Calculated properties

amorphous InGaZnO4 generated with a cooling rate of 270 K/ps, In atom (bonded to 6 O; 2.59 Å from the defect) at an O vacancy holding two H (charge +2; as one H on metal and a hydroxyl; the missing O was bonded to 2 In and 2 Zn; nearest metals Zn at 1.7 Å, Zn at 1.9 Å, In at 2.9 Å, In at 3.4 Å and Ga at 3.5 Å) by DFT-r2SCAN (remark: such values missed their lab check, which had only other elements; a learned potential made the glass; includes a lasting rearrangement of the glass) → ¹¹⁵In quadrupole coupling C_Q (eQV_zz/h) -110 MHz, EFG asymmetry parameter η 0.67